{"compound": "rhombohedral DyOF", "method": "DFT (LDA)", "density of states N(E) averaged over approximately E_F ± 0.2 eV [states/eV per atom]": 3.768, "electron spin polarization in an energy window around E_F [%]": -100, "largest atomic spin magnetic moment [μB]": 4.883}
{"compound": "Hf2NbSe3Te3", "space_group": "P3m1", "method": "r²SCAN+rVV10", "density of states N(E) averaged over approximately E_F ± 0.2 eV [states/eV per atom]": 0.417}
{"compound": "MnFe2Si3", "space_group": "Cmmm", "method": "DFT (LDA)", "density of states N(E) averaged over approximately E_F ± 0.2 eV [states/eV per atom]": 0.657, "electron spin polarization in an energy window around E_F [%]": -40.25, "largest atomic spin magnetic moment [μB]": 1.446, "MAE (positive for easy axis) [meV per atom]": -0.056, "magnetocrystalline anisotropy constant K (K > 0 for an easy axis) [MJ/m³]": -0.713, "local orbital moment on the most magnetic species [μB]": 0.015}
{"compound": "Y2IrPd3", "space_group": "R-3m", "system": "pressure: 4 GPa", "method": "DFT-r2SCAN", "density of states N(E) averaged over approximately E_F ± 0.2 eV [states/eV per atom]": 0.711}
{"compound": "CoPb", "space_group": "C2/m", "system": "on the lattice of CoSn", "method": "HSE12", "density of states N(E) averaged over approximately E_F ± 0.2 eV [states/eV per atom]": 0.328}
{"compound": "WC-type TaC", "space_group": "P-6m2", "lab value": "TaC (Fm-3m): shear modulus = 221 GPa, Young's modulus = 579 GPa", "method": "DFT-r2SCAN", "density of states N(E) averaged over approximately E_F ± 0.2 eV [states/eV per atom]": 0.794, "average Fermi velocity [10⁵ m/s]": 3.779, "shear modulus (VRH average) [GPa]": 139.6, "VRH Young's modulus [GPa]": 363.3, "C11 [GPa]": 536.8, "C12 [GPa]": 177.5}
{"compound": "FeTi2Si2", "space_group": "Immm", "method": "vdW-DF-cx", "density of states N(E) averaged over approximately E_F ± 0.2 eV [states/eV per atom]": 0.724}
{"compound": "CaScSb2", "space_group": "I4/mmm", "system": "ε_biax = +2.4% in the (001) plane", "method": "rev-vdW-DF2", "density of states N(E) averaged over approximately E_F ± 0.2 eV [states/eV per atom]": 0.721}